Computed values

Crystal  Symmetry  System  Method  Density of states N(E) averaged over approximately EF ± 0.4 eV [states/eV per atom]  Strain energy [meV per atom]  avg. in-plane stress (+ = tension) [GPa]
Mo₃NbSSe₇  P3m1  +1.6% biaxial strain in the (0001) plane, other dimensions held  rVV10  0.252  6.642  3.015